Simulation summary

compound & space group & system & functional & remark & conduction-band effective mass [m₀] \\
\hline
C5FeO5 & C2/c & P = 0.5 GPa & DFT (LDA) & - & 4.67 \\
GaInBa2O5 & Cm & biaxial ε∥ = +1%, (001) plane & DFT-PBEsol & - & 0.31 \\
CrLiNaO4 & I-4 & - & DFT-r2SCAN & - & 7.65 \\
SrMg3PbN4 & Cm & +3% uniaxial strain along [001], other dimensions held & DFT-PBEsol & doubtful: the gap is so narrow that the bands may be inverted & 0.10 \\
PbCs2ClI3 & Immm & - & DFT-r2SCAN & - & 0.22 \\
C8H8Cl4 & P21/c & - & HSE06+D3 & - & 3.17 \\
HgRb2Cs2Sb2 & R-3m & biaxial ε∥ = +1%, (0001) plane & DFT-PBEsol & - & 0.27 \\
Rb2Se5 & C2/m & - & r²SCAN+D3(BJ) & - & 0.56 \\